formula; case; functional; remark; result
TiO₂ (α-PbO₂ prototype, 16 f.u.) with 1 Sc-for-Ti and 1 Ta-for-Ti substitutions; most stable arrangement identified, P1 cell fully relaxed at 0 GPa; HSE06 on r2SCAN+rVV10 geometries; "not checked against measurements; the α-PbO2-type cell's phonons weren't tested"; computed bandgap 4.32 eV
polar orthorhombic (Pca21) HfO2 with Ba on 3.12% of the cation sites and compensating vacancies on 1.56% of the O sites; (111) film at +2% biaxial strain, one quasi-random Hf31BaO63 cell, uniform polarization reversal through the tetragonal structure; HSE06 on r2SCAN+rVV10 geometries; the tetragonal structure is no minimum here, so the path may pass by others; computed bandgap (at the transition state) 5.73 eV
Ce-substituted Pca2₁ ZrO₂, 6.25% of cation sites; (111) film, +3% biaxial strain, Zr₃₀Ce₂O₆₄ SQS cell, homogeneous polarization switching via the tetragonal phase; HSE06 on r2SCAN+rVV10 geometries; the tetragonal structure is distorted; computed bandgap (at the transition state) 3.98 eV
monoclinic (P21/c) HfO2 with Ti on 25% of the cation sites; stress-free, one quasi-random Hf24Ti8O64 cell; HSE06; not checked against measurements; computed bandgap (counting any defect levels) 4.45 eV
m-phase Hf₀.₅Zr₀.₅O₂ (P21/c) containing gallium at 6.25% and tantalum at 6.25% of all cations; zero pressure, one Hf₁₄Zr₁₄Ga₂Ta₂O₆₄ SQS; HSE06 on r2SCAN+rVV10 geometries; not checked against measurements; computed bandgap (counting any defect levels) 5.12 eV
polar orthorhombic (Pca21) ZrO2 with Zn on 3.12% of the cation sites and compensating vacancies on 1.56% of the O sites; (111) film at +2% biaxial strain, one quasi-random Zr31ZnO63 cell; HSE06 on r2SCAN+rVV10 geometries; not checked against measurements; computed bandgap (counting any defect levels) 5.04 eV
monoclinic (P21/c) HfO2 with La on 6.25% of the cation sites, compensating vacancies on 1.56% of the O sites and uncompensated vacancies on 1.56% of the O sites; stress-free, one quasi-random Hf30La2O62 cell; HSE06; not checked against measurements; computed bandgap (counting any defect levels) 1.39 eV
P21/c Hf₀.₅Zr₀.₅O₂ with 6.25% of the cations replaced by Sc, charge-balanced by O vacancies at 1.56% site concentration; zero pressure, one Hf₁₅Zr₁₅Sc₂O₆₃ SQS; HSE06; not checked against measurements; computed bandgap (counting any defect levels) 5.10 eV
polar orthorhombic (Pca21) ZrO2 with Ge on 6.25% of the cation sites and uncompensated vacancies on 3.12% of the O sites; stress-free, one quasi-random Zr30Ge2O62 cell; HSE06; not checked against measurements; computed bandgap (counting any defect levels) 3.73 eV
monoclinic (P21/c) HfO2; clamped to the polar phase's (011) plane at +1% biaxial strain, in its own lowest orientation; r2SCAN; not checked against measurements; computed bandgap 4.72 eV
layered hexagonal (held flat) ZnO with Mg on 16.7% of the cation sites; clamped to the wurtzite phase's (0001) plane at 0% biaxial strain, one quasi-random Zn40Mg8O48 cell; HSE06 on r2SCAN+rVV10 geometries; this method missed its lab check; computed bandgap (counting any defect levels) 3.30 eV
wurtzite GaN with 16.7% Sc on the cation sublattice; (0001)-oriented film at -2% biaxial strain, single Ga₄₀Sc₈N₄₈ special quasirandom structure, lowest unconstrained polarization-switching path found for 48 formula units; HSE06 on r2SCAN+rVV10 geometries; -; computed bandgap (at the transition state) 3.41 eV
rutile TiO₂ codoped with 1 N_O and 1 F_O per 8 f.u.; lowest-energy configuration in the search, zero-stress geometry, symmetry Cm; DD-PBE0 on r2SCAN+rVV10 geometries; not checked against measurements; computed bandgap 2.93 eV
180° DW on (11-20) in wurtzite-type ZnO; armchair-type inversion domain boundary, (0001) biaxial strain -1%; HSE06 on r2SCAN+rVV10 geometries; "not checked against measurements; small changes of the gap are unreliable"; "computed bandgap (of a single domain, on the supercell's k-mesh) 2.52 eV; computed bandgap (with the walls, on the supercell's k-mesh) 2.53 eV; E_VBM − E_VBM(single domain) 0.03 eV; CBO relative to a single domain 0.04 eV"
wurtzite AlN with Cr on 16.7% of the cation sites; stress-free, one quasi-random Al40Cr8N48 cell; HSE06 on r2SCAN+rVV10 geometries; this method missed its lab check; computed bandgap (counting any defect levels) 1.49 eV
monoclinic P21/c ZrO₂; in-plane cell vectors of the polar phase's (001) plane scaled by -2% biaxial strain, own orientation of lowest energy; HSE06 on r2SCAN+rVV10 geometries; not checked against measurements; computed bandgap 5.34 eV
TiO₂:Ge (rutile, 7 Ge_Ti in 8 f.u.); one quasi-random cell, stress-free, space group Immm; HSE06 on r2SCAN+rVV10 geometries; not checked against measurements; computed bandgap 3.86 eV
P21/c Hf₀.₅Zr₀.₅O₂ with 18.8% of the cations replaced by Bi, charge-balanced by O vacancies at 4.69% site concentration; zero pressure, one Hf₁₃Zr₁₃Bi₆O₆₁ SQS; HSE06; not checked against measurements; computed bandgap (counting any defect levels) 3.60 eV
SrTiO₃ (perovskite); (111) film, -3% epitaxial strain, C2/m structure; HSE06 on r2SCAN+rVV10 geometries; not checked against measurements; computed bandgap 3.47 eV
monoclinic (P21/c) HfO2 with Al on 6.25% of the cation sites, Sc on 6.25% of the cation sites and compensating vacancies on 3.12% of the O sites; stress-free, one quasi-random Hf28Al2Sc2O62 cell; HSE06 on r2SCAN+rVV10 geometries; not checked against measurements; computed bandgap (counting any defect levels) 5.30 eV
perovskite CaTiO3; (001) film clamped to the lattice of SrVO3, space group P21/m; DD-PBE0 on r2SCAN+rVV10 geometries; not checked against measurements; computed bandgap 3.86 eV
wurtzite ZnO with 41.7% Be on the cation sublattice; stress-free, single Zn₂₈Be₂₀O₄₈ special quasirandom structure, lowest-barrier path found without constraints for polarization reversal in 48 formula units; HSE06 on r2SCAN+rVV10 geometries; -; computed bandgap (at the transition state) 3.87 eV
layered hexagonal (held flat) Al0.67Sc0.33N with In on 12.5% of the cation sites; stress-free, one quasi-random Al26Sc16In6N48 cell; HSE06 on r2SCAN+rVV10 geometries; this method missed its lab check; computed bandgap (counting any defect levels) 2.95 eV
wurtzite Al₀.₆₇Sc₀.₃₃N with 16.7% Ga on the cation sublattice; (0001) film, biaxial strain ε = +1%, one quasi-random cation arrangement in an Al₂₄Sc₁₆Ga₈N₄₈ cell; LDA; the same calculation in HSE06 missed its lab check; computed bandgap (counting any defect levels) 2.93 eV
ZrO₂ in the monoclinic P21/c phase with Ge on 6.25% of cation sites, the dopants occupying adjacent cation planes in turn, planes perpendicular to the polar-phase b axis; variable-cell relaxation to zero stress, Zr₃₀Ge₂O₆₄ supercell; LDA; not checked against measurements; computed bandgap (counting any defect levels) 3.31 eV
Ca-doped antipolar orthorhombic Pbca HfO₂ with 3.12% Ca on the cation sites and 1.56% charge-compensating O vacancies on the O sites; zero pressure, one Hf₃₁CaO₆₃ SQS; LDA; not checked against measurements; computed bandgap (counting any defect levels) 3.77 eV
vacancy-compensated Ba-doped Pca2₁ ZrO₂, Ba on 3.12% of cation sites and vacancies on 1.56% of O sites; (001) film, biaxial strain ε = +3%, one quasi-random cation arrangement in a Zr₃₁BaO₆₃ cell; HSE06 on r2SCAN+rVV10 geometries; not checked against measurements; computed bandgap (counting any defect levels) 5.06 eV
rock-salt polymorph of MgO; (111) film, +1% epitaxial strain, R-3m structure; HSE06 on r2SCAN+rVV10 geometries; not checked against measurements; computed bandgap 6.42 eV
polar orthorhombic (Pca21) HfO2 with Yb on 18.8% of the cation sites and compensating vacancies on 4.69% of the O sites; stress-free, one quasi-random Hf26Yb6O61 cell; HSE06 on r2SCAN+rVV10 geometries; "not checked against measurements; the polar phase is strongly distorted; a more distorted form of the stress-free polar phase is lower; 4f levels left out"; computed bandgap (counting any defect levels) 5.66 eV
cell of 16 MgO formula units in the NaCl structure with 4 Be substituting for Mg; model: one quasi-random cell, film orientation: (111), biaxial strain: 0%, space group: P1; DD-PBE0 on r2SCAN+rVV10 geometries; "not checked against measurements; for one orientation of the dopants"; computed bandgap 7.90 eV
parallel bilayer of CdI2-type CaCl2 on InSe in AbbA CaB stacking; atomic planes listed from the bottom, A/B/C for anions, layers strained to share one in-plane unit cell; HSE06 on r2SCAN+rVV10 geometries; not checked against measurements; computed bandgap 2.33 eV
polar orthorhombic (Pca21) ZrO₂ with Ca on 3.12% of the cation sites and Ta on 6.25% of the cation sites; zero pressure, one Zr₂₉Ta₂CaO₆₄ SQS; PBEsol; not checked against measurements; computed bandgap (counting any defect levels) 3.62 eV